Simulation summary

[r2SCAN+rVV10] Al5AgS8 in #216: density = 3.23 g/cm³, energy above competing phases = 20 meV/atom, cohesive energy = 4.46 eV/atom; vs measured: Ag0.5Al2.5S4 (alloy, spinel, Fd-3m): density = 3.26 g/cm³ (X-ray density)